First-principles data

| Compound | Space group | Case | Method | Result |
|---|---|---|---|---|
| La2Pt8P | Cm | neutral vacant platinum site (site 1 of 5), supercell of 33 atoms | r2SCAN meta-GGA | DOS near EF (about ±0.4 eV) 0.432 states/eV per atom |
| pyrite-type MgO2 | - | rhenium on the magnesium site, sublattice concentration 1/8 | r2SCAN meta-GGA | total spin magnetic moment of the cell 3 Bohr magnetons; max. atomic spin moment ms 0.665 Bohr magnetons |